Simulation summary

With DFT-HSE06, we obtain for F on O's site next to Mg on Si's site in alpha-quartz SiO2 in P3221 (net spin 1 μB at charge 0 and 0 μB at charge -1) (remark: the carrier changes its orbital on the way; such barriers missed their lab check, and real ones can be far lower) an E_b,n (classical, CC diagram, q = 0 before capture) of 2.05 eV.
Calculations on layered hexagonal GaN co-doped with 8.33 cat% Li and 16.7 cat% Ti, held flat (fully relaxed Ga36Ti8Li4N48 supercell, one special quasi-random structure) with r2SCAN+rVV10 (remark: not checked against measurements) yield a unit-cell edge length a of 3.349 Å and a c-axis lattice parameter of 4.528 Å.
Calculations on CH3 adsorbed on Al-terminated γ-TiAl(110) precovered with 17.5 Al per nm² (1.37 nm² of surface per periodic cell) with r2SCAN+rVV10//rev-vdW-DF2 (remark: the same calculation in rev-vdW-DF2 missed its lab check on clean surfaces; the slab's lower magnetic state isn't used) yield a surface binding energy of the adsorbate, E_b (negative if bound) of -2.04 eV and a weakening of adsorption relative to the clean surface (positive if weaker) of -0.35 eV.
With r2SCAN molecular dynamics, we obtain for one impact of a neutral 5 eV F atom on bare (111) face of Cu (normal impact, aim point at in-plane distances of 0.71 and 1.90 Å from two outermost-layer Cu atoms, sample at 0 K, depths referenced to the topmost host atom, negative outward) (remark: the total energy wasn't well conserved; one trajectory, not a mean) a kinetic energy of the substrate at t = 44.3 fs of 2.41 eV, a kinetic energy of the substrate at t = 53.5 fs of 1.77 eV, a kinetic energy of the substrate at t = 159.4 fs of 2.70 eV, a kinetic energy of the substrate at t = 336.9 fs of 2.23 eV, a kinetic energy of the substrate at t = 482.2 fs of 1.57 eV and a kinetic energy of the substrate at t = 686.2 fs of 1.69 eV.
With rev-vdW-DF2, we obtain for the reaction Al(CH3CH(CH2)CH3)(acac)* → Al(CH3CH(CH2)CH3)* + acac* on Al-terminated NiAl(100) (acac: acetylacetonate) (remark: this method missed its lab check) a forward activation barrier from the adsorbed reactant of 0.90 eV.
Calculations on an F atom (bonded to B, and to Hf of the surface; one of 2 alike) of intact adsorbed BF3 on (001) facet of monoclinic-phase HfO2, fluorinated to 7.6 bridging F per nm² (surface concentration Γ = 0.95 nm⁻²) with HSE06 ΔSCF on r2SCAN+rVV10 geometries (remark: its lab check passed, but had no case like this; one of several forms of this termination; the surface is metastable, as it has a lower form) yield a F 1s binding energy (referenced to the vacuum level of the adsorbate-free surface, calibrated to one measured line) of 692.06 eV.
Calculations on chlorine at the nitrogen position in wurtzite aluminum nitride in P6_3mc (neutral charge state, relaxed off-site Cl configuration) with r2SCAN + T-matrix (remark: not checked against measurements; the change in the bonds probably reaches beyond the atoms calculated) yield a frequency of the lowest phonon-scattering resonance, sharp or broad, determined from scattering phase shifts of 3.4 THz.
Calculations on tungsten at the aluminum position in α-alumina (total spin moment of 1 μB in the -2 charge state and 0 μB in the -3 charge state) with DFT-HSE06 (remark: one charge is never the lowest (negative U); a lower state was found) yield a ΔQ in the one-dimensional configuration coordinate diagram (-2/-3) of 4.58 amu^½ Å and a largest atom displacement on changing charge state, -2/-3 of 0.63 Å.
Calculations on the decomposition CH3C(CH)CH2* → CH3CCH2* + CH* on CuAl(001) in its η2 phase (Al/Cu-terminated, axes b < c < a) with harmonic transition-state theory on rev-vdW-DF2 (remark: this method missed its lab check on barriers) yield a log10 of the forward rate constant in s⁻¹ at 200 °C of -11.3, a log10 of the forward rate constant in s⁻¹ at 300 °C of -7.1, a log10 of the forward rate constant in s⁻¹ at 400 °C of -4.2 and a log₁₀(k_−1/s⁻¹), reverse step, per site with θ = 1 for each reacting adsorbate, T = 300 °C of -0.4.
With harmonic transition-state theory on RPBE//rev-vdW-DF2, we obtain for the reaction Rh(hfac)(CO)2* → Rh(hfac)(CO)* + CO* on Rh(211) precovered with 4.5 Si per nm² (1.78 nm² cell, hfac: hexafluoroacetylacetonate) (remark: DFT didn't follow the whole path; may be too fast, as any rise to the separated fragments isn't counted) a log10 of the forward rate constant in s⁻¹ at 200 °C of 11.5, a log10 of the forward rate constant in s⁻¹ at 300 °C of 11.8, a log10 of the forward rate constant in s⁻¹ at 400 °C of 12.1 and a log10 γ at 300 °C, γ = reaction probability per gas-surface collision of -4.2.
Calculations on an O atom (neighbours In at 2.05 Å (which has 4 O), In at 2.09 Å (5 O), In at 2.10 Å (6 O); 2.91 Å from the defect) at an O vacancy (charge 0; the missing O was bonded to 4 In; nearest metals In at 1.9 Å, In at 2.1 Å, In at 2.3 Å, In at 2.8 Å and In at 3.9 Å) in amorphous In2O3 with LAK on r2SCAN geometries (remark: such values missed their lab check; a learned potential made the glass; the structure isn't a minimum in HSE06; it may ionize in a larger cell; the sign means little, as η is near 1) yield a ¹⁷O QCC (C_Q) of -4.17 MHz and an asymmetry η_Q of the quadrupole coupling tensor of 0.92.
With DFT-r2SCAN, we obtain for Mo (bcc) sigma-5 (310)[001] symmetric tilt boundary containing As (one impurity atom per 0.78 nm²) (remark: only its sign was checked against measurements) a Rice-Wang change in work of separation per solute atom, solute left in its as-cleaved position (negative if embrittling) of -2.11 eV and a ΔW_sep per unit area, no solute redistribution after cleavage of -0.43 J/m^2.